compound	case	method	remark	surface energy per unit area (mean of both faces, relative to the crystal and free H2O at 0 K) [J m⁻²]	binding energy per adsorbed H2O relative to the pristine film (negative for favorable binding) [eV]
m-ZrO2 (-111) slab in vacuum (P21/c, 3 cation layers)	double-sided H2O adsorption, 4 per side per 44 Å² cell	one-shot HSE06 on r2SCAN+rVV10 orbitals and geometries	the same calculation in r2SCAN+rVV10 missed its lab check	-0.28	-0.917